Sr2GeO4 (space group Ama2) was studied in PET-MAD-S 1.6+D3(BJ) (machine-learned potential), where its energy per atom referenced to the P21/c structure equals 62.95 meV per atom.